Crystal  Symmetry  System  Method  Remark  Result
ordered HgSe0.75S0.25  P-1, triclinic  -  rev-vdW-DF2  doubtful: the cells may differ in a second way, such as a distortion that only some of them made, so their differences needn't come from the stated change  R(589 nm) 39.71 %
C2MgN2Se2  P2_1/c, monoclinic  -  rVV10  -  electron band mass 1.23 m0
FePt6Ni  P4/mmm  -  WC  doubtful  spin polarisation near the Fermi level -23.63 %
Cs3RhO4  I4/mmm, tetragonal  -  PBEsol+SOC  -  mean density of states in a window of roughly ±0.2 eV centred on EF 0.532 states/eV per atom; maximum site-projected spin moment 0.883 μB; magnitude of the largest atomic orbital magnetic moment 0.001 μB
LiGaO2  R-3m  -  TASK  doubtful  reciprocal of the direction-averaged inverse hole effective mass 1.433 m0
TaW2C2  R-3m, rhombohedral  -  DFT-LDA  -  mean density of states in a window of roughly ±0.2 eV centred on EF 0.381 states/eV per atom
Co4CdIn3  P4/mmm, tetragonal  -  r²SCAN  -  mass per unit volume 9.827 g/cm^3; mean nearest-neighbour distance 2.650 Å; a-axis length 3.083 Å; c-axis length 12.32 Å; mean distance between the cadmium site and the 8 closest atoms 2.700 Å
CaAu5Si2  Immm, orthorhombic  -0.5% uniaxial deformation along [010]  HSE12s+SOC  -  computed Eg 0.00 eV